Calculated properties

Calculations on Ba2HfPbO6 in P4/mmm with GGA-PBEsol yield an average volume per atom of 15.0 A^3/atom. With GGA-PBE, we obtain for CuZnO₂ in #216 a ρ of 5.574 g/cm³, a mean nearest-neighbour distance of 1.972 angstrom and a unit-cell parameter a of 9.154 angstrom. Calculations on NbWS2Se2 in P-6m2 (at 2 GPa) with GFN1-xTB (tight binding) yield an electronic density of states near the Fermi level (within about 0.2 eV) of 0.821 states/eV per atom. With PET-OMat-S (machine-learned potential), we obtain for ordered Hf₀.₄Ti₀.₆N in #166 ((0001) biaxial strain, ε = +2%) an average volume per atom of 10.7 A^3/atom. Calculations on ZrIr₄Al in #216 with LDA yield an electronic density of states near the Fermi level (within about 0.2 eV) of 0.737 states/eV per atom. Calculations on WMo₂ in #69 ((001) biaxial strain, ε = +1.5%) with r²SCAN yield an electronic density of states near the Fermi level (within about 0.2 eV) of 0.499 states/eV per atom, a Fermi velocity averaged over the Fermi surface of 7.760 10⁵ m/s, an E_strain of 10.34 meV per atom and an avg. in-plane stress (+ = tension) of 6.894 GPa. Calculations on ReO3-type AlF₃ ((001) biaxial strain, ε = -2%) with r²SCAN yield a conduction-band effective mass of 0.57 m0. Calculations on SiO2 in C2 with HSE06@PBE yield a calculated bandgap energy of 7.54 eV. Experiment gives SiO2 (quartz, P3121) a band gap of 9.0 eV (approximate).